Simulation summary

Compound; Symmetry; System; Functional; Remark; Result
silicon (Si); -; fluorine–carbon complex (F_i–C_i), charge -1, Cs symmetry, atom: the defect's F, with 1 Si as neighbours; r²SCAN; further local modes may be missing; "highest local vibrational mode (LVM) frequency with only this atom allowed to move 575 1/cm; second-highest vibrational wavenumber from the single-atom partial Hessian (all other atoms frozen) 275 1/cm; lowest vibrational wavenumber from the single-atom partial Hessian (all other atoms frozen) 238 1/cm"
monoclinic HfO2; P21/c; interstitial O, charge +1, spin 1/2, about C1 symmetry; HSE06; -; "integrated spin density summed over all Hf sites -0.03 electrons; integrated spin density summed over all O sites 1.03 electrons"
reaction Al(acac)(CH3)* → Al(CH3)* + acac* on Mo(110); -; acac: acetylacetonate; harmonic transition-state theory on r2SCAN+rVV10//rev-vdW-DF2; "the same calculation in rev-vdW-DF2 missed its lab check on barriers; DFT didn't follow the whole path"; "log₁₀ of the forward rate constant kf (s⁻¹) at 200 °C 4.1; log₁₀ of the forward rate constant kf (s⁻¹) at 300 °C 5.7; log₁₀ of the forward rate constant kf (s⁻¹) at 400 °C 6.9; log10 of the reverse reaction rate per site in s⁻¹ at unit coverages and 300 °C 8.5"
clean α-Al2O3(0001) surface; -; "C atom (bonded to 2 H, O and C; one of 4 alike) of intact adsorbed Si(OEt)4, surface coverage 0.73 nm⁻²"; r2SCAN ΔSCF on r2SCAN+rVV10 geometries; its lab check passed, but had no case like this; binding energy Eb of the carbon 1s level with respect to the vacuum level of the surface without adsorbates (calibrated to one measured line) 292.12 eV
amorphous Ga-Zn oxide (Ga:Zn = 5:1); -; "Ga atom (neighbours O at 1.83, 1.85, 1.87 and 1.89 Å; nearest metal Ga at 3.07 Å; 4.64 Å from the defect) at an O vacancy (charge +1; the missing O was bonded to 3 Ga; nearest metals Ga at 1.8 Å, Ga at 1.9 Å, Ga at 2.5 Å, Zn at 3.1 Å and Ga at 3.4 Å)"; LAK on r2SCAN geometries; "a learned potential made the glass; this form is never the stable one in HSE06"; "local s spin magnetization inside the PAW sphere 0.003 electrons; p-orbital spin population in the atom's PAW sphere 0.004 electrons; on-site d spin population (PAW sphere) 0.001 electrons"
180-degree domain wall lying in (010) in ferroelectric Pca21 Hf0.944Ce0.056O2; -; no phase flip of the tetragonal pattern, polar layers coincident across the wall, a single random decoration of 216 lattice sites; HSE06 on r2SCAN+rVV10 geometries; not checked against measurements; "areal energy density of the domain wall 338 mJ/m²; mean barrier for the wall to move one step, held flat (with oxygen staying in its cation tetrahedron) 66 mJ/m²"
InGaZnO4 (amorphous); -; "O atom (neighbours Ga at 1.87 Å (which has 4 O), Zn at 2.09 Å (3 O), In at 2.09 Å (6 O); 3.26 Å from the defect) at an O vacancy (charge 0; the missing O was bonded to 2 Ga and 1 Zn; nearest metals Ga at 2.3 Å, Zn at 2.7 Å, Ga at 3.1 Å, Ga at 3.2 Å and Zn at 3.5 Å)"; HSE06 ΔSCF on r2SCAN geometries; "not checked against measurements; a learned potential made the glass; includes a lasting rearrangement of the glass"; O 1s XPS binding energy shift vs. the mean over O atoms in the defect-free film -0.15 eV
gas-phase dissociation AsHEt → AsH + C2H5; -; -; r2SCAN-D4//ωB97X-D3(BJ); not checked against measurements; bond dissociation energy (BDE) at 0 K 2.24 eV